crystal & symmetry & case & method & result \\
\hline
Co & P6$_{3}$/mmc, hexagonal & step along the [$\bar{1}$2$\bar{1}$0] direction, of the type produced by an offcut toward (0001), on the (10$\bar{1}$1)-oriented surface, (20$\bar{2}$3) vicinal slab, no reconstruction, step height 1 layer, terrace width 10.0 Å, short first interlayer spacing on the terrace, lowest-energy step-edge termination (PBEsol), minimum coordination number 7 at Co, evaluated at the Co site of coordination number 7 within 2.92 Å & DFT (PBEsol) & outward displacement from the bulk position normal to the vicinal surface -0.10 Å; mean bond strain with respect to the bulk crystal -1.9 %; mean energy of the filled d states (E$_{F}$ set to zero) -2.03 eV; atomic magnetic moment 1.83 μ_B \\
Rh & Fm-3m & step along [1-12] on the (110) surface, unreconstructed, one layer high, from the vicinal (7 5 -1) surface with terraces 6.5 Å wide, for the Rh atom with 6 neighbours within 3.20 Å & DFT (PBEsol) & outward displacement from the bulk position normal to the vicinal surface -0.17 Å; mean bond strain with respect to the bulk crystal -3.0 %; mean energy of the filled d states (E$_{F}$ set to zero) -2.24 eV \\
Ir & Fm-3m & step along [001] on the (110) surface, unreconstructed, one layer high, from the vicinal (650) surface with terraces 14.9 Å wide, mean over the Ir atoms with 7 neighbours within 3.25 Å & DFT (PBEsol) & outward displacement from the bulk position normal to the vicinal surface -0.14 Å; mean bond strain with respect to the bulk crystal -2.5 %; mean energy of the filled d states (E$_{F}$ set to zero) -2.98 eV \\
Cu$_{3}$Au & Pm$\bar{3}$m, cubic & (100)-oriented surface, L12 structure, 18.7 Å slab, relaxed in the 1×1 cell, cut between atomic planes 1.87 Å apart, with Cu outermost on one side and Cu and Au on the other, on the side cut with Cu and Au outermost, for the Cu atom 1.86 Å below the outermost atom & DFT (r2SCAN) & z − z$_{bulk}$ (z along the outward surface normal) 0.01 Å; in-plane displacement from the bulk position 0.00 Å; Bader charge 0.21 e; minimum Cu-Cu distance 2.553 Å \\
Ni & Fm$\bar{3}$m, cubic & close-packed step with a triangular microfacet (type B) between (111) terraces, vicinal (775), 13.4 Å terraces, step height 1 ML, no reconstruction, Ni site with CN = 11 for r$_{cut}$ = 2.94 Å & DFT (PBEsol) & outward displacement from the bulk position normal to the vicinal surface 0.04 Å; mean bond strain with respect to the bulk crystal -0.1 %; mean energy of the filled d states (E$_{F}$ set to zero) -2.02 eV; atomic magnetic moment 0.63 μ_B \\